DFT results

Q: What does DFT (PBE) give for Zr₂V₃Sb (space group P6₃/mmc, no. 194)?
A: The mean atomic volume is 18 Å3/atom.